formula; space group; method; remark; magnetic moment [μB/atom]
As3 Lu3 Mg1 Te1; P4/nmm, No. 129; r2SCAN+rVV10; -; 0.00
Be7HgPo8; C2; DFT-r2SCAN; -; 0.00
H2 Hf2 N3; C2/m, No. 12; r2SCAN+D4; -; 0.00
N10 O1 Zr10; P1, No. 1; DFT-r2SCAN; -; 0.00
Ba1 Ca2 Mg6 N6; P-31m, No. 162; DFT-r2SCAN; -; 0.00
Be1 F48 Mn16 Sr7; P31m, No. 157; DFT-HSE06; the magnetic order is undecided; 0.00
MoO2; I41/amd; r2SCAN+U; -; 0.67
As1 B4 Ca12 O12 Sb3; P6_3/mmc, No. 194; DFT-r2SCAN; -; 0.00
Al1 I2 Pd5; I4/mmm, No. 139; DFT-r2SCAN; -; 0.00
MnFe4NiAl4; R3m; DFT-r2SCAN; -; 0.00
As1 Pd48 Zn6; Pmm2, No. 25; DFT-r2SCAN; the magnetic order is undecided; 0.14
silica; I4/mmm, No. 139; DFT-r2SCAN; -; 0.00
Mg13Cu15Be5; P3m1; DFT-r2SCAN; -; 0.00
Na2 Nb2 O12 Si3; C2/c, No. 15; DFT-r2SCAN; -; 0.00
MnPtCd; Imm2; DFT-r2SCAN; -; 1.44
Al3 Cs1 Li1 Sb1 Te4; Pmm2, No. 25; optB86b-vdW; -; 0.00
Ag7 F48 Fe1 Sr1 V7; C2/m, No. 12; r2SCANh; the magnetic order is undecided; 0.06
C4 Eu3 Ir1; C2/m, No. 12; r2SCAN+rVV10; the magnetic order is undecided; 2.65
Al1 F31 Mg3 O1 Zn12; Cm, No. 8; r2SCAN+rVV10; -; 0.00
Be1 P4 Zn1; P4_1, No. 76; DFT-r2SCAN; -; 0.00
ordered Ga0.25Al1.75O3; R-3, No. 148; DFT-r2SCAN; -; 0.00
Ga1 Mo7 O48 P1 Si15; P1, No. 1; r2SCAN+U; the magnetic order is undecided; 0.14
Ba1 Cu2 O4; P4/mnc, No. 128; r2SCAN+U; -; 0.00
yttrium oxychloride; Pmmn, No. 59; DFT-r2SCAN; -; 0.00
Cd3 Sn1; Pm-3m, No. 221; DFT-r2SCAN; -; 0.00
Ca1 Ni1 O3; P6_322, No. 182; r2SCAN+U; -; 0.00
In1 O3 W1; Fd-3m, No. 227; DFT-r2SCAN; -; 0.16
monoclinic thallium gallium disulfide; C2/c, No. 15; r2SCAN+rVV10; -; 0.00
aluminum telluride; Cc, No. 9; DFT-r2SCAN; -; 0.00
Be2 Pd3 Pr1; C2/m, No. 12; DFT-r2SCAN; 4f moments left out; 0.00
In3 S12 Sc7; Cm, No. 8; r2SCAN+rVV10; -; 0.00
Li1 N3 Sn2; Cmc2_1, No. 36; DFT-r2SCAN; -; 0.00